Calculated properties

Within DD-RSH-CAM, an interstitial hydrogen atom (H_i) in In4AsP3 in P-43m (an ordered alloy) is found to have a distance between H and its nearest neighbor P in the +1 charge state of 1.43 Å and a distance between H and its nearest neighbor In in the -1 charge state of 2.14 Å.